Computed values

Tc(SeO3)2 (P21/c)
functional: r²SCAN shifted to the HSE06 gap
onset of direct absorption at 1 per μm: 3.19 eV
calculated onset above band gap: 0.15 eV
onset of direct absorption at 10 per μm: 3.74 eV
direct absorption at 589 nm: 0.00 per μm
efficiency of an ideal solar cell 0.5 μm thick by direct absorption: 2.9 %

BaMg(SeO4)2 (R-3)
functional: r²SCAN shifted to the HSE06 gap
onset of direct absorption at 1 per μm: 6.40 eV
calculated onset above band gap: 0.46 eV
onset of direct absorption at 10 per μm: 6.82 eV
direct absorption at 589 nm: 0.00 per μm
efficiency of an ideal solar cell 0.5 μm thick by direct absorption: 0.0 %

ZnTiSb2O6 (Pm)
functional: r²SCAN shifted to the HSE06 gap
onset of direct absorption at 1 per μm: 4.17 eV
calculated onset above band gap: 0.24 eV
onset of direct absorption at 10 per μm: 4.32 eV
direct absorption at 589 nm: 0.00 per μm
efficiency of an ideal solar cell 0.5 μm thick by direct absorption: 0.0 %

Tl2AgBiF6 (C2/m)
functional: r²SCAN shifted to the HSE06 gap
onset of direct absorption at 1 per μm: 3.97 eV
calculated onset above band gap: 0.27 eV
onset of direct absorption at 10 per μm: 5.11 eV
direct absorption at 589 nm: 0.00 per μm
efficiency of an ideal solar cell 0.5 μm thick by direct absorption: 0.1 %